{"formula": "Ag3NO3Se", "sg": "R3c", "case": "Sb substituting for Ag, 1 in 12", "xc": "HSE06", "calculated gap between the highest occupied and lowest unoccupied levels [eV]": 1.174}